Simulation summary

[r²SCAN] SrSc2IrO6 in Pmc21: theoretical energy gap = 0.00 eV
[r²SCAN] Cu3O3Sr in P6_122: largest atomic magnetic moment = 0.26 Bohr magnetons, magnetic polarization J = 0.11 T, abs(P(EF)) = 90 %, lowest energy among non-FM spin configurations, referenced to FM = 8 meV per magnetic atom
[r2SCAN+DMFT at 600 K with a fixed double counting, paramagnetic] AlC2Cr3 in P6_3/mmc, double counting: fixed, bands: r2scan, kelvin: 600: paramagnetic DMFT band gap = 0.0 eV, largest persistent on-site moment along one axis in the paramagnetic DMFT solution = 0.64 Bohr magnetons, highest DMFT-calculated instantaneous local moment along the quantization axis = 2.03 Bohr magnetons
[r²SCAN] Al14CuNi18Zr6 in Pm-3: bulk modulus K = 164 GPa
[r2SCAN+rVV10] Cr2IrSe5 in C2/c: crystal density = 7.41 g/cc, decomposition energy (negative if stable) = 98 meV atom⁻¹, cohesive energy (E_coh) = 4.15 eV/atom, total density of states (TDOS) at EF = 0.08 per eV per atom
[r²SCAN] LiGd4H3Cl8 in Pm: bulk modulus K = 29 GPa
[r²SCAN] In2MgN4Sr2 in C2/m: crystal density = 5.50 g/cc, decomposition energy (negative if stable) = 57 meV atom⁻¹, cohesive energy (E_coh) = 3.82 eV/atom, total density of states (TDOS) at EF = 0.06 per eV per atom
[r2SCAN+rVV10] C3Sb4 in P-1: magnetic moment = 0.00 μB per atom
[r2SCAN+U] Ni3O4Zn in R3m: ΔHf = -1.27 eV/atom
[r2SCAN+rVV10] Bi2ZrSnS6 in Pmn21, no spin: mean atomic volume = 25.4 Å3/atom
[r²SCAN] Y2ZnGeO6 in Ibca: theoretical energy gap = 3.24 eV
[r2SCAN+rVV10] Be3P4Sb2 in P2_12_12: ΔHf = -0.19 eV/atom
[r²SCAN] CoGaMn in Pnma: magnetic moment = 0.00 μB per atom
[r2SCAN+rVV10] MgRu3Sb3 in P2/m: mean atomic volume = 18.1 Å3/atom
[r2SCAN+U] MnFe2O4 (manganous ferrite) in R-3: net magnetization μ₀M with unconstrained spin directions = 0.28 T, energy of the FM state above the lowest magnetic order (collinear or noncollinear) = 279 meV per magnetic atom
[r²SCAN] YInN2 in Cmcm: ΔHf = -0.94 eV/atom